Tl$_2$TbBiSe$_4$ [P2/m] by r2SCAN+rVV10 → energy offset between the first and second valence bands 1.05 eV
CsCl-type thallium iodide [Pm$\bar{3}$m] by r2SCAN+rVV10 → energy offset between the first and second valence bands 0.34 eV